{"compound": "CdCl2", "space_group": "P42/mnm", "method": "DFT-r2SCAN", "total-energy difference E − E_Pnnm [meV/atom]": 3.11}
{"compound": "1T-niobium ditelluride", "space_group": "P-3m1", "system": "strained +3.38% in shear between [1-100] and [0001]", "method": "PBE+D3(BJ)", "near-Fermi-level density of states (DOS, window half-width ≈ 0.2 eV) [states/eV per atom]": 0.650, "⟨vF⟩ [10⁵ m/s]": 4.608, "strain energy Es [meV/atom]": 2.325, "shearing stress [GPa]": 0.863}
{"compound": "CaCl6Mg2", "space_group": "C2/m", "method": "PET-OMAD-S+D3(BJ) (machine-learned potential)", "compression modulus [GPa]": 24}
{"compound": "matlockite (ClFPb)", "method": "DFT-PBEsol", "average electron effective mass [mₑ]": 0.42}